Calculated properties

NbSe2Br2 (P-1, no. 2), electrons | r2SCAN+SOC (remark: The undoped crystal's own electrons and holes change the coefficient by 10 μV/K or more up to 10¹⁸ per cm³ at 900 K, and the second set's often at heavier doping and lower temperature too. Those values hang on the gap, and on giving electrons and holes the same relaxation time. r2SCAN usually makes a gap too narrow. HSE06 gives these bands a gap of 1.84 eV) | absolute Seebeck coefficient S(T = 300 K) at doping level N = 1e+18 cm⁻³: -616 μV/K | absolute Seebeck coefficient S(T = 300 K) at doping level N = 1e+19 cm⁻³: -418 μV/K | absolute Seebeck coefficient S(T = 300 K) at doping level N = 1e+20 cm⁻³: -225 μV/K | absolute Seebeck coefficient S(T = 300 K) at doping level N = 1e+21 cm⁻³: -76 μV/K
Li3VO4·8H2O (P1, no. 1), electrons | HSE06+SOC (remark: The electrons are so heavy that they may hop rather than move in bands, which the calculation assumes) | absolute Seebeck coefficient S(T = 300 K) at doping level N = 1e+18 cm⁻³: -805 μV/K | absolute Seebeck coefficient S(T = 300 K) at doping level N = 1e+19 cm⁻³: -607 μV/K | absolute Seebeck coefficient S(T = 300 K) at doping level N = 1e+20 cm⁻³: -408 μV/K | absolute Seebeck coefficient S(T = 300 K) at doping level N = 1e+21 cm⁻³: -207 μV/K
OsPS (P21/c, no. 14), electrons | HSE06+SOC | absolute Seebeck coefficient S(T = 300 K) at doping level N = 1e+18 cm⁻³: -540 μV/K | absolute Seebeck coefficient S(T = 300 K) at doping level N = 1e+19 cm⁻³: -344 μV/K | absolute Seebeck coefficient S(T = 300 K) at doping level N = 1e+20 cm⁻³: -170 μV/K | absolute Seebeck coefficient S(T = 300 K) at doping level N = 1e+21 cm⁻³: -71 μV/K
C16H12Ag2N8 (P-1), electrons | HSE06+SOC (remark: The electrons are so heavy that they may hop rather than move in bands, which the calculation assumes) | absolute Seebeck coefficient S(T = 300 K) at doping level N = 1e+18 cm⁻³: -663 μV/K | absolute Seebeck coefficient S(T = 300 K) at doping level N = 1e+19 cm⁻³: -464 μV/K | absolute Seebeck coefficient S(T = 300 K) at doping level N = 1e+20 cm⁻³: -267 μV/K | absolute Seebeck coefficient S(T = 300 K) at doping level N = 1e+21 cm⁻³: -71 μV/K
ZnGa2SeS3 (P1), electrons | r2SCAN+SOC | absolute Seebeck coefficient S(T = 300 K) at doping level N = 1e+18 cm⁻³: -306 μV/K | absolute Seebeck coefficient S(T = 300 K) at doping level N = 1e+19 cm⁻³: -130 μV/K | absolute Seebeck coefficient S(T = 300 K) at doping level N = 1e+20 cm⁻³: -36 μV/K
3R-moly disulfide (R3m, no. 160), holes | r2SCAN+SOC (remark: The undoped crystal's own electrons and holes change the coefficient by 10 μV/K or more up to 10¹⁸ per cm³ at 900 K, and the second set's often at heavier doping and lower temperature too. Those values hang on the gap, and on giving electrons and holes the same relaxation time. r2SCAN usually makes a gap too narrow. HSE06 gives these bands a gap of 1.41 eV) | absolute Seebeck coefficient S(T = 300 K) at doping level N = 1e+18 cm⁻³: 456 μV/K | absolute Seebeck coefficient S(T = 300 K) at doping level N = 1e+19 cm⁻³: 261 μV/K | absolute Seebeck coefficient S(T = 300 K) at doping level N = 1e+20 cm⁻³: 98 μV/K | absolute Seebeck coefficient S(T = 300 K) at doping level N = 1e+21 cm⁻³: 25 μV/K
Zn2Sn2SbP3 (C2, no. 5), holes | r2SCAN+SOC (remark: The undoped crystal's own electrons and holes change the coefficient by 10 μV/K or more up to 10¹⁸ per cm³ at 900 K, and the second set's often at heavier doping and lower temperature too. Those values hang on the gap, and on giving electrons and holes the same relaxation time. r2SCAN usually makes a gap too narrow. HSE06 gives these bands a gap of 1.00 eV) | absolute Seebeck coefficient S(T = 300 K) at doping level N = 1e+18 cm⁻³: 374 μV/K | absolute Seebeck coefficient S(T = 300 K) at doping level N = 1e+19 cm⁻³: 199 μV/K | absolute Seebeck coefficient S(T = 300 K) at doping level N = 1e+20 cm⁻³: 97 μV/K | absolute Seebeck coefficient S(T = 300 K) at doping level N = 1e+21 cm⁻³: 42 μV/K
strontium dibromide (SrBr2) (Pnma, no. 62), electrons | HSE06+SOC | absolute Seebeck coefficient S(T = 300 K) at doping level N = 1e+18 cm⁻³: -346 μV/K | absolute Seebeck coefficient S(T = 300 K) at doping level N = 1e+19 cm⁻³: -164 μV/K | absolute Seebeck coefficient S(T = 300 K) at doping level N = 1e+20 cm⁻³: -48 μV/K
RbSrCl3 (Pnma, no. 62), electrons | r2SCAN+SOC | absolute Seebeck coefficient S(T = 300 K) at doping level N = 1e+18 cm⁻³: -383 μV/K | absolute Seebeck coefficient S(T = 300 K) at doping level N = 1e+19 cm⁻³: -195 μV/K | absolute Seebeck coefficient S(T = 300 K) at doping level N = 1e+20 cm⁻³: -59 μV/K
Cu2InGaSe4 (I-4, no. 82), electrons | r2SCAN+SOC (remark: The undoped crystal's own electrons and holes change the coefficient by 10 μV/K or more up to 10¹⁸ per cm³ at 600 K and up to 10¹⁹ at 900 K, and the second set's often at heavier doping and lower temperature too. Those values hang on the gap, and on giving electrons and holes the same relaxation time. r2SCAN usually makes a gap too narrow. HSE06 gives these bands a gap of 1.03 eV) | absolute Seebeck coefficient S(T = 300 K) at doping level N = 1e+18 cm⁻³: -145 μV/K | absolute Seebeck coefficient S(T = 300 K) at doping level N = 1e+19 cm⁻³: -51 μV/K
Ba7In2Se6F8 (C2/m, no. 12), electrons | r2SCAN+SOC | absolute Seebeck coefficient S(T = 300 K) at doping level N = 1e+18 cm⁻³: -433 μV/K | absolute Seebeck coefficient S(T = 300 K) at doping level N = 1e+19 cm⁻³: -243 μV/K | absolute Seebeck coefficient S(T = 300 K) at doping level N = 1e+20 cm⁻³: -85 μV/K
AuInS2 (P63/mmc, no. 194), holes | r2SCAN+SOC (remark: The undoped crystal's own electrons and holes change the coefficient by 10 μV/K or more up to 10¹⁸ per cm³ at 900 K, and the second set's often at heavier doping and lower temperature too. Those values hang on the gap, and on giving electrons and holes the same relaxation time. r2SCAN usually makes a gap too narrow. HSE06 gives these bands a gap of 1.82 eV) | absolute Seebeck coefficient S(T = 300 K) at doping level N = 1e+18 cm⁻³: 665 μV/K | absolute Seebeck coefficient S(T = 300 K) at doping level N = 1e+19 cm⁻³: 467 μV/K | absolute Seebeck coefficient S(T = 300 K) at doping level N = 1e+20 cm⁻³: 268 μV/K | absolute Seebeck coefficient S(T = 300 K) at doping level N = 1e+21 cm⁻³: 83 μV/K